Calculated properties

Calculations on Rb2Mg2BrCl5 (P4/mmm, no. 123) with HSE06 hybrid DFT yield a theoretical electronic band gap of 4.67 eV.
With r2SCAN meta-GGA, we obtain for CeBiHf6Si8O32 (I-4) a bulk modulus of 214 GPa.
Calculations on Zn2TiGeN4 (I-4, no. 82) with r2SCAN meta-GGA yield an E_b (hydrogenic donor) of 106.5 meV, a hydrogenic donor radius of 5.4 angstrom and a static dielectric constant for point-charge screening of 12.4.
With GW (G0W0@r²SCAN), we obtain for silicon dicarbide (Pna2_1, no. 33) a theoretical electronic band gap of 3.28 eV.
Calculations on TiGe6NbMoF24 (P-1, no. 2) with r²SCAN+U+rVV10 yield a bulk modulus of 19 GPa.
Calculations on the (110) YHf2Au7 surface (P4/nmm, no. 129) with learned potential, on a structure that it relaxed and DFT didn't yield a ΔE_O* (MLFF energy and relaxation, not DFT-relaxed) of -0.79 eV.
Calculations on the (100) A15 Mo3Pt surface (Pm-3n, no. 223) with r2SCAN meta-GGA yield a WF of 4.46 eV.
Calculations on TiFeRuSi (F-43m, no. 216) with r2SCAN meta-GGA yield a bulk modulus of 254 GPa.
With r2SCAN meta-GGA, we obtain for AuIn3O6 (P-1, no. 2) a shear modulus G of 62 GPa and a Young's modulus of 166 GPa.
Calculations on NaCu2VO4 (C2/c) with HSE06 hybrid DFT yield a theoretical electronic band gap of 2.44 eV.
With r²SCAN+rVV10, we obtain for Cs2MnSe2 (Ibam) a net spin moment of 0.00 μB/atom.
With r²SCAN+U, we obtain for La4Ni3O8 (I4/mmm) an O vacancy formation energy E_vac at the surface of 3.98 eV.
With r2SCAN meta-GGA, we obtain for YPb2Sb2 (R-3m) an average volume per atom of 33.7 Å^3/atom.
With r²SCAN+rVV10, we obtain for BaHgTe2 (Pca2_1, no. 29) a theoretical direct band gap of 2.01 eV.
Calculations on Na2Zn7Sn2As8 (Pm) with HSE06 hybrid DFT yield a theoretical direct band gap of 0.34 eV.
Calculations on NaTh2S3 (R-3m) with r2SCAN meta-GGA yield a shear modulus G of 39 GPa and a Young's modulus of 97 GPa.